compound	system	theory	remark	result
Pt diffusion along the coincidence interface of Cu(111) with bcc Ta(110)	14:10 lattice match, 10.2° rotation, strains of 3.1% and -2.7% in Ta	RPBE	the same calculation in r2SCAN missed its lab check; an idealized interface	relative energy of substitutional Pt, referenced to the most stable Pt state there 0.00 eV; E(Pt_Cu + V_Cu pair) − E(most stable Pt state there) 0.55 eV
a single Ag adatom on 4H-SiC(0001), with one H on each top Si atom	-	rev-vdW-DF2	the same calculation in r2SCAN+rVV10 missed its lab check on barriers	lowest hopping diffusion barrier 0.002 eV
Ti(CH3CH(CH3)O)4 adsorbed on Si-terminated C54-TiSi2(111) precovered with 17.6 Ti per nm²	surface cell area 1.82 nm²	RPBE//rev-vdW-DF2	the same calculation in rev-vdW-DF2 missed its lab check on clean surfaces; an adsorbed state may be short-lived	adsorption energy penalty vs. the clean surface (positive = weaker binding) -2.34 eV
dissociation of adsorbed Ir(CH$_{3}$C(O)CHC(CH$_{2}$)O) into Ir* and CH$_{3}$C(O)CHC(CH$_{2}$)O* on Ir(100)	-	harmonic transition-state theory on r²SCAN+rVV10//rev-vdW-DF2	the same calculation in rev-vdW-DF2 missed its lab check on barriers; the barrier may be too low, as DFT didn't follow the whole path	log₁₀ of the forward rate constant k$_{f}$ (s⁻¹) at 200 °C 5.0; log₁₀ of the forward rate constant k$_{f}$ (s⁻¹) at 300 °C 6.3; log₁₀ of the forward rate constant k$_{f}$ (s⁻¹) at 400 °C 7.3; log10 of the reverse rate coefficient in s⁻¹ per surface site at 300 °C, for unit coverages of the reacting species 7.4